Simulation summary

C40 TaSi2 (space group P6422) | r2SCAN | main component Vzz of the EFG tensor at Ta: 7.00 ×10²¹ V/m² | quadrupole asymmetry parameter for tantalum: 0.78 | magnitude of CQ(Ta): 536 MHz | highest NQR transition frequency for Ta: 107 MHz | main component Vzz of the EFG tensor at Si: -2.67 ×10²¹ V/m² | quadrupole asymmetry parameter for silicon: 0.49
CrTa₂Se₆ (space group C2/m, no. 12) | r2SCAN+rVV10 | N(EF) including spin-orbit coupling: 0.28 per eV per atom